compound  space group  method  electron effective mass m* [m₀]
PbLaAlO4  No. 107  DFT (PBE)  0.56